H3PO4 attack on Si(OH)3-OH in water with cleavage of the Si-O bond, 1 further explicit water, etchant at 1 mol/L, an alternative to the lowest path found, associative path by PBE0-D3(BJ)/SMD//B3LYP-D4 (remark: this method missed its lab check) -> Gibbs free energy barrier at 25 °C (largest rise from the reactants or any preceding minimum) 54.6 kJ/mol
cleavage of the Si–N bond by aqueous HF2⁻ in the SiF3-NHSi(CH3)3 cluster model of SiCN, 3 further explicit waters, etchant at 1 mol/L, an alternative to the lowest path found, associative path by ωB97M-V/C-PCM//B3LYP-D4 (remark: this method missed its lab check; rough, as a constrained structure stands in for a saddle; ωB97M-V's Si-N barriers are far below those from measured etch rates) -> Gibbs free energy barrier at 25 °C (largest rise from the reactants or any preceding minimum) 41.6 kJ/mol
cleavage of the Ti–O bond by HF in water for the Ti(OH)3-OTi(OH)3 cluster model of TiO2, no further explicit waters, etchant at 1 mol/L, a path on which the metal first binds the new group by PBE0-D3(BJ)/SMD//B3LYP-D4 (remark: this method missed its lab check; the metal has fewer neighbors than in many solids, so may react far more easily than its film; the metal may hold too few waters; ωB97M-V's barriers on metals are below measured ones; forms with a further bridge, which can be much lower, were left out) -> Gibbs free energy barrier at 25 °C (largest rise from the reactants or any preceding minimum) 60.8 kJ/mol, log10 of the per-bond transition state theory rate in s⁻¹ at 25 °C in 1 M etchant 2.1
NH3-assisted hydrolysis of the Si–H bond of the silicon cluster model Si(SiH3)2(OH)-H in aqueous solution, 3 further explicit waters, etchant at 1 mol/L, an alternative to the lowest path found, associative path by DLPNO-CCSD(T)/CBS//B3LYP-D4 plus ωB97M-V/SMD solvation (remark: this method missed its lab check) -> Gibbs free energy barrier at 25 °C (largest rise from the reactants or any preceding minimum) 87.1 kJ/mol
cleavage of the Sc–N bond by HF in water for the ScF2(H2O)-NHSc(OH)2(H2O) cluster model of ScN, 3 further explicit waters, etchant at 1 mol/L, a path on which the metal first binds the new group by PBE0-D3(BJ)/SMD//B3LYP-D4 (remark: this method missed its lab check; the metal has fewer neighbors than in many solids, so may react far more easily than its film; the metal may hold too few waters; ωB97M-V's barriers on metals are below measured ones; forms with a further bridge, which can be much lower, were left out) -> Gibbs free energy barrier at 25 °C (largest rise from the reactants or any preceding minimum) 44.0 kJ/mol, log10 of the per-bond transition state theory rate in s⁻¹ at 25 °C in 1 M etchant 5.1
aqueous-phase H3PO4 attack cleaving the B–O linkage of a B(OH)2-OSi(OH)3 cluster representing borosilicate glass, no further explicit waters, etchant at 1 mol/L, associative path by ωB97M-V/SMD//B3LYP-D4 (remark: this method missed its lab check) -> Gibbs free energy barrier at 25 °C (largest rise from the reactants or any preceding minimum) 52.2 kJ/mol, log10 of the per-bond transition state theory rate in s⁻¹ at 25 °C in 1 M etchant 3.6, per-bond log_10(k_TST/L mol⁻¹ s⁻¹) at 25 °C in the dilute limit 3.6
aqueous oxalic acid attack on the Zn-O bond joining Zn(OH)(H2O)2 and OIn(OH)2(H2O) in a cluster model of an In/Ga/Zn/Sn oxide like IGZO or ITO, 3 further explicit waters, etchant at 1 mol/L, a path on which the metal first binds the new group by LC-ωPBE-D3(BJ)/SMD//B3LYP-D4 (remark: this method missed its lab check; the metal has fewer neighbors than in many solids, so may react far more easily than its film; the metal may hold too few waters; ωB97M-V's barriers on metals are below measured ones; forms with a further bridge, which can be much lower, were left out) -> Gibbs free energy barrier at 25 °C (largest rise from the reactants or any preceding minimum) 32.3 kJ/mol, log10 of the per-bond transition state theory rate in s⁻¹ at 25 °C in 1 M etchant 7.1
cleavage of the Si–Si bond in the Si cluster model Si(SiH3)(OH)2-SiH3 by aqueous HF2⁻, 4 further explicit waters, etchant at 1 mol/L, associative path by ωB97M-V/SMD//B3LYP-D4 (remark: this method missed its lab check) -> Gibbs free energy barrier at 25 °C (largest rise from the reactants or any preceding minimum) 48.1 kJ/mol, log10 of the per-bond transition state theory rate in s⁻¹ at 25 °C in 1 M etchant 4.4, per-bond log_10(k_TST/L mol⁻¹ s⁻¹) at 25 °C in the dilute limit 4.4
cleavage of the Si–O bond by H3PO4 in water for the Si(OH)3-OSi(OH)3 cluster model of SiO2, 4 further explicit waters, etchant at 1 mol/L, an alternative to the lowest path found, associative path by ωB97M-V/C-PCM//B3LYP-D4 (remark: this method missed its lab check) -> Gibbs free energy barrier at 25 °C (largest rise from the reactants or any preceding minimum) 76.9 kJ/mol
the aqueous cleavage of the Mo-O bond of MoO2(OH)-OMoO2OH (a cluster model of MoO3) by two HF, 3 further explicit waters, etchant at 1 mol/L, its parts already together, an alternative to the lowest path found, a path on which the metal first binds the new group by LC-ωPBE-D3(BJ)/SMD//B3LYP-D4 (remark: this method missed its lab check; the metal has fewer neighbors than in many solids, so may react far more easily than its film; the metal may hold too few waters; ωB97M-V's barriers on metals are below measured ones; forms with a further bridge, which can be much lower, were left out) -> Gibbs free energy barrier at 25 °C (largest rise from the reactants or any preceding minimum) 23.8 kJ/mol
aqueous-phase attack of the HF2⁻ ion that cleaves the Si–N bond of Si(NH2)2(OH)-NHSiH3 (a cluster representing silicon nitride), 4 further explicit waters, etchant at 1 mol/L, an alternative to the lowest path found, associative path by r2SCAN-D4/SMD//B3LYP-D4 (remark: this method missed its lab check; ωB97M-V's Si-N barriers are far below those from measured etch rates) -> Gibbs free energy barrier at 25 °C (largest rise from the reactants or any preceding minimum) 85.8 kJ/mol
OH⁻-mediated scission of the Ge–O bond of the SiGe cluster model Ge(SiH3)3-OH in water, 3 further explicit waters, etchant at 1 mol/L, associative path by PBE0-D3(BJ)/SMD//B3LYP-D4 (remark: this method missed its lab check) -> Gibbs free energy barrier at 25 °C (largest rise from the reactants or any preceding minimum) 33.2 kJ/mol, log10 of the per-bond transition state theory rate in s⁻¹ at 25 °C in 1 M etchant 7.0
aqueous cleavage of the Si-O bond of Si(CH3)2(OH)-OH (a cluster model of a low-k organosilicate) by OH⁻, 3 further explicit waters, etchant at 1 mol/L, associative path by ωB97M-V/SMD//B3LYP-D4 (remark: this method missed its lab check) -> Gibbs free energy barrier at 25 °C (largest rise from the reactants or any preceding minimum) 61.7 kJ/mol, log10 of the per-bond transition state theory rate in s⁻¹ at 25 °C in 1 M etchant 2.0, per-bond log_10(k_TST/L mol⁻¹ s⁻¹) at 25 °C in the dilute limit 2.0
the aqueous cleavage of the Ge-O bond of Ge(OH)F2-OSiH3 (a cluster model of SiGe's oxide) by OH⁻, 3 further explicit waters, etchant at 1 mol/L, an alternative to the lowest path found, associative path by ωB97M-V/SMD//B3LYP-D4 (remark: this method missed its lab check) -> Gibbs free energy barrier at 25 °C (largest rise from the reactants or any preceding minimum) 55.7 kJ/mol
the aqueous cleavage of the Ge-Ge bond of GeH2-Ge on an edge of a ten-atom cage cut from germanium and capped with H, as on a (100) face (a cluster model of germanium) by OH⁻, 3 further explicit waters, etchant at 1 mol/L, direct path with no adduct by PBE0-D3(BJ)/SMD//B3LYP-D4 (remark: this method missed its lab check; ωB97M-V's barriers for Ge and SiGe are far above those from measured etch rates) -> Gibbs free energy barrier at 25 °C (largest rise from the reactants or any preceding minimum) 113.5 kJ/mol, log10 of the per-bond transition state theory rate in s⁻¹ at 25 °C in 1 M etchant -7.1
aqueous cleavage of the Si-O bond of Si(OSiH3)2(CH3)-OSiH3 (a cluster model of a low-k organosilicate) by water (helped by acetic acid), 3 further explicit waters, etchant at 1 mol/L, associative path by ωB97M-V/C-PCM//B3LYP-D4 (remark: this method missed its lab check) -> Gibbs free energy barrier at 25 °C (largest rise from the reactants or any preceding minimum) 97.9 kJ/mol, log10 of the per-bond transition state theory rate in s⁻¹ at 25 °C in 1 M etchant -4.4
HF-assisted [BF3-F]⁻ + H2O reaction (B–F bond cleavage, aqueous), 3 further explicit waters, etchant at 1 mol/L, direct path with no adduct by ωB97M-V/SMD//B3LYP-D4 (remark: this method missed its lab check) -> Gibbs free energy barrier at 25 °C (largest rise from the reactants or any preceding minimum) 139.0 kJ/mol, log10 of the per-bond transition state theory rate in s⁻¹ at 25 °C in 1 M etchant -11.6, per-bond log_10(k_TST/L mol⁻¹ s⁻¹) at 25 °C in the dilute limit -11.6
acid hydrolysis of the Si–O bond in the low-k organosilicate cluster model Si(CH3)3-OH by aqueous H3O⁺, 3 further explicit waters, etchant at 1 mol/L, direct path with no adduct by LC-ωPBE-D3(BJ)/SMD//B3LYP-D4 (remark: this method missed its lab check; a lower path may exist; probably too high, as the hydronium must stay beside the bond) -> Gibbs free energy barrier at 25 °C (largest rise from the reactants or any preceding minimum) 70.8 kJ/mol, log10 of the per-bond transition state theory rate in s⁻¹ at 25 °C in 1 M etchant 0.4
H3PO4-mediated Ti–N bond cleavage in water of Ti(NH2)3–NHTi(NH2)3, a cluster representing a nitrogen-rich titanium nitride, 3 further explicit waters, etchant at 1 mol/L, a path on which the metal first binds the new group by ωB97M-V/C-PCM//B3LYP-D4 (remark: this method missed its lab check; the metal has fewer neighbors than in many solids, so may react far more easily than its film; the metal may hold too few waters; ωB97M-V's barriers on metals are below measured ones; forms with a further bridge, which can be much lower, were left out) -> Gibbs free energy barrier at 25 °C (largest rise from the reactants or any preceding minimum) 48.0 kJ/mol, log10 of the per-bond transition state theory rate in s⁻¹ at 25 °C in 1 M etchant 4.4
aqueous cleavage of the Ge-O bond in Ge(GeH3)3-OGeH3 (cluster model of germanium's native oxide) by HF2⁻, 3 further explicit waters, etchant at 1 mol/L, associative path by ωB97M-V/C-PCM//B3LYP-D4 (remark: this method missed its lab check) -> Gibbs free energy barrier at 25 °C (largest rise from the reactants or any preceding minimum) 77.6 kJ/mol, log10 of the per-bond transition state theory rate in s⁻¹ at 25 °C in 1 M etchant -0.8
cleavage of the Si–Ge bond by aqueous NH2O⁻ in the Si(GeH3)3-GeH3 cluster model of SiGe, 3 further explicit waters, etchant at 1 mol/L, associative path by PBE0-D3(BJ)/SMD//B3LYP-D4 (remark: this method missed its lab check; ωB97M-V's barriers for Ge and SiGe are far above those from measured etch rates) -> Gibbs free energy barrier at 25 °C (largest rise from the reactants or any preceding minimum) 82.6 kJ/mol, log10 of the per-bond transition state theory rate in s⁻¹ at 25 °C in 1 M etchant -1.7
hydrolytic cleavage of the Si-C linkage of SiF3-C6H5 by H3O⁺(aq) (cluster model, low-k film as deposited or plasma-treated), 3 further explicit waters, etchant at 1 mol/L, associative path by r2SCAN-D4/SMD//B3LYP-D4 (remark: this method missed its lab check; probably too high, as the hydronium must stay beside the bond) -> Gibbs free energy barrier at 25 °C (largest rise from the reactants or any preceding minimum) 125.7 kJ/mol, log10 of the per-bond transition state theory rate in s⁻¹ at 25 °C in 1 M etchant -9.2
cleavage of the Si-N bond in Si(NHSiH3)(NH2)2-NH2 (Si3N4 cluster model) by aqueous HF in the presence of H3PO4, 3 further explicit waters, etchant at 1 mol/L, its parts already together, associative path by r2SCAN-D4/SMD//B3LYP-D4 (remark: this method missed its lab check; ωB97M-V's Si-N barriers are far below those from measured etch rates) -> Gibbs free energy barrier at 25 °C (largest rise from the reactants or any preceding minimum) 77.8 kJ/mol, common logarithm of the transition-state theory (TST) rate per bond per second with 1 molar pre-associated etchant at 25 °C -0.8
the aqueous cleavage of the Ti-N bond of Ti(OH)3-NHTi(OH)3 (a cluster model of the oxidised surface of a nitride of Ti) by NH2OH (by its O), 3 further explicit waters, etchant at 1 mol/L, a path on which the metal first binds the new group by ωB97M-V/C-PCM//B3LYP-D4 (remark: this method missed its lab check; rough, as its top isn't a saddle; the metal has fewer neighbors than in many solids, so may react far more easily than its film; the metal may hold too few waters; ωB97M-V's barriers on metals are below measured ones; forms with a further bridge, which can be much lower, were left out) -> Gibbs free energy barrier at 25 °C (largest rise from the reactants or any preceding minimum) 23.8 kJ/mol, log10 of the per-bond transition state theory rate in s⁻¹ at 25 °C in 1 M etchant 8.6
the aqueous cleavage of the In-P bond of In(OH)2(H2O)-PH2 (a cluster model of InP) by water, no further explicit waters, etchant at 1 mol/L, hydrolysis by PBE0-D3(BJ)/SMD//B3LYP-D4 (remark: this method missed its lab check; the metal has fewer neighbors than in many solids, so may react far more easily than its film; the metal may hold too few waters; ωB97M-V's barriers on metals are below measured ones) -> Gibbs free energy barrier at 25 °C (largest rise from the reactants or any preceding minimum) 91.9 kJ/mol, common logarithm of the transition-state theory (TST) rate per bond per second in pure water at 25 °C -3.3
hydrolytic cleavage of the silicon–germanium bond of the SiGe model compound SiH(OH)2-GeH3 facilitated by aqueous H3PO4, 3 further explicit waters, etchant at 1 mol/L, associative path by ωB97M-V/C-PCM//B3LYP-D4 (remark: this method missed its lab check; ωB97M-V's barriers for Ge and SiGe are far above those from measured etch rates) -> Gibbs free energy barrier at 25 °C (largest rise from the reactants or any preceding minimum) 85.3 kJ/mol, log10 of the per-bond transition state theory rate in s⁻¹ at 25 °C in 1 M etchant -2.2
In-N hydrolysis step in acidic wet etching of InN (modeled by the In(NH2)2(NH3)-NHIn(NH2)2(NH3) cluster) with aqueous H3O⁺, 3 further explicit waters, etchant at 1 mol/L, hydrolysis by ωB97M-V/C-PCM//B3LYP-D4 (remark: this method missed its lab check; the metal has fewer neighbors than in many solids, so may react far more easily than its film; the metal may hold too few waters; ωB97M-V's barriers on metals are below measured ones; forms with a further bridge, which can be much lower, were left out) -> Gibbs free energy barrier at 25 °C (largest rise from the reactants or any preceding minimum) 76.1 kJ/mol, log10 of the per-bond transition state theory rate in s⁻¹ at 25 °C in 1 M etchant -0.5
breaking by water, helped by NH3, of the Si-Si bond of an edge Si(OH)2-Si on a ten-atom silicon cage capped with H (a (100)-face cluster model of silicon), in aqueous solution, 3 further explicit waters, etchant at 1 mol/L, associative path by PBE0-D3(BJ)/SMD//B3LYP-D4 (remark: this method missed its lab check) -> Gibbs free energy barrier at 25 °C (largest rise from the reactants or any preceding minimum) 44.9 kJ/mol, log10 of the per-bond transition state theory rate in s⁻¹ at 25 °C in 1 M etchant 4.9
the aqueous cleavage of the Sc-O bond of ScF2(H2O)-OSc(OH)2(H2O) (a cluster model of Sc2O3) by water, 3 further explicit waters, in pure water, hydrolysis by ωB97M-V/SMD//B3LYP-D4 (remark: this method missed its lab check; the metal has fewer neighbors than in many solids, so may react far more easily than its film; the metal may hold too few waters; ωB97M-V's barriers on metals are below measured ones; forms with a further bridge, which can be much lower, were left out) -> Gibbs free energy barrier at 25 °C (largest rise from the reactants or any preceding minimum) 50.6 kJ/mol, common logarithm of the transition-state theory (TST) rate per bond per second in pure water at 25 °C 3.9
cleavage of the In–N bond by HF in water for the InCl2(H2O)-NHIn(OH)2(H2O) cluster model of InN, 3 further explicit waters, etchant at 1 mol/L, a path on which the metal first binds the new group by ωB97M-V/C-PCM//B3LYP-D4 (remark: this method missed its lab check; the metal has fewer neighbors than in many solids, so may react far more easily than its film; the metal may hold too few waters; ωB97M-V's barriers on metals are below measured ones; forms with a further bridge, which can be much lower, were left out) -> Gibbs free energy barrier at 25 °C (largest rise from the reactants or any preceding minimum) 52.8 kJ/mol, log10 of the per-bond transition state theory rate in s⁻¹ at 25 °C in 1 M etchant 3.5
cleavage of the Si–O bond by aqueous HF2⁻ in the Si(OSiH3)(OH)2-OSiH3 cluster model of SiO2, 1 further explicit water, etchant at 1 mol/L, associative path by ωB97M-V/SMD//B3LYP-D4 (remark: this method missed its lab check; with so few waters the barrier may be far off) -> Gibbs free energy barrier at 25 °C (largest rise from the reactants or any preceding minimum) 38.2 kJ/mol, log10 of the per-bond transition state theory rate in s⁻¹ at 25 °C in 1 M etchant 6.1, per-bond log_10(k_TST/L mol⁻¹ s⁻¹) at 25 °C in the dilute limit 6.1
water-driven breaking of the Si–O bond in Si(OH)3–OPO(OH)2 (model cluster for PSG) in aqueous solution, promoted by H3PO4, 3 further explicit waters, etchant at 1 mol/L, an alternative to the lowest path found, associative path by ωB97M-V/C-PCM//B3LYP-D4 (remark: this method missed its lab check) -> Gibbs free energy barrier at 25 °C (largest rise from the reactants or any preceding minimum) 84.7 kJ/mol